First-principles data

Calculations on Ga2PbCl2F6 (No. 164) with r2SCAN + SOC yield a SOC-induced valence-band spin splitting of 0.00 meV, a VB spin-splitting coefficient α of 0.00 eV Å, a spin-splitting energy ΔE (CB) of 0.00 meV and a conduction band spin splitting parameter αc of 0.00 eV Å.
With r2SCAN, we obtain for YbBO3 (R-3c) a magnetisation μ0M of 0.20 T.
Calculations on InPd4Mg (No. 65) with r2SCAN yield a compression modulus of 139 GPa.
Calculations on T′-Pr2CuO4 (I4/mmm) with r2SCAN yield an average copper spin moment with its induced spin polarisation included of 0.59 μ_B.
Calculations on ZnTlSbCl6 (No. 149) with r2SCAN+rVV10 shifted to the HSE06 gap yield an ordinary index no at 589 nm (E ⊥ c) of 2.11 and a refractive index at 589 nm for light polarized along c of 2.09.
Calculations on Pt2HfSc2 (No. 127) with r2SCAN yield a formation energy of -1.01 eV atom⁻¹.
With r2SCAN, we obtain for Eu2Ba3Si2N6 (No. 15) an opposite-spin valence band edge below the VBM of 1.78 eV and an energy of the other spin channel's band edge above the conduction band minimum of 0.03 eV.
Calculations on CsLiAs (C2/m) with r2SCAN+rVV10 yield a cell volume per atom of 28.8 Å³/atom.